{"compound": "near-interfacial H_i defect in the a-HfO2/single-layer WS2 heterostructure", "system": "site in a-HfO2 at 5.6 Å from interface no. 2, bound to 1 O in the +1 state and to 3 Hf in the -1 state", "method": "r2SCAN+rVV10", "remark": "one site in one model; one charge is only metastable; the H stays a proton, with its electrons on the stack's own atoms; its depth differs with its charge; the same calculation in HSE06 missed its lab check", "transition level above valence band of monolayer WS2 (+1/0) [eV]": 4.27}